DFT results

formula & symmetry & method & remark & highest phonon wavenumber at q = 0 (without LO–TO splitting) [cm-1] \\
\hline
ZrNbN & P4/nmm & GGA-PBEsol & without LO-TO splitting & 550 \\
Ti4TaAl5 & P2/m & EAM (force field) & without LO-TO splitting & 276 \\
VTi₂C₂ & #12 & GGA-PBEsol & without LO-TO splitting & 714 \\
AlNiIrZr & #216 & PET-OMat-S (machine-learned potential) & without LO-TO splitting & 266 \\
Hg₂CdSTe₂ & #36 & Stillinger-Weber (force field) & without LO-TO splitting & 348 \\
CsPSSe₂ & #71 & SevenNet-0 (machine-learned potential) & without LO-TO splitting & 406 \\
SnPd₂Ti & #139 & PET-OMat-S (machine-learned potential) & without LO-TO splitting & 185 \\
Pd₄As & #114 & PET-OMat-S (machine-learned potential) & without LO-TO splitting & 228 \\